Simulation summary

Formula & Symmetry & System & Method & Result \\
\hline
Pt3V2 & I4/mmm, no. 139 & - & r2SCAN & a-axis length 2.708 angstrom; c lattice constant 19.44 angstrom \\
RbScCr2O8 & C2/m & - & r2SCAN & a-axis length 9.050 angstrom; unit-cell parameter b 5.607 angstrom; c lattice constant 8.100 angstrom \\
Tl2Hg3Se4 & C2/c & - & r2SCAN & a-axis length 12.27 angstrom; unit-cell parameter b 6.968 angstrom; c lattice constant 13.66 angstrom \\
ordered BeCl1.5I0.5 & Cm, no. 8 & - & HSE06+D3 & a-axis length 12.07 angstrom; unit-cell parameter b 5.371 angstrom; c lattice constant 5.738 angstrom \\
ordered Cd0.5Zn0.5Te & C2, no. 5 & - & r2SCAN & a-axis length 6.323 angstrom; unit-cell parameter b 19.07 angstrom; c lattice constant 6.326 angstrom \\
Pt2HfS3Se3 & P3m1, no. 156 & Br-on-S substitution (site 1 of 3), 1 of 12 replaced & r²SCAN+D3(BJ) & a-axis length 3.650 angstrom; c lattice constant 16.70 angstrom; average distance from the dopant site to its 3 nearest neighbors 2.644 angstrom; volume change per atom 2.016 % \\
Zr4AuIn3 & P4/mmm & - & r2SCAN & a-axis length 3.134 angstrom; c lattice constant 17.33 angstrom; volumetric mass density 8.839 g/cc; mean nearest-neighbour distance 3.076 angstrom; separation of the closest pair of atoms 2.978 angstrom \\
AuBa2 & I41/amd, no. 141 & - & r2SCAN & a-axis length 9.503 angstrom; c lattice constant 13.44 angstrom \\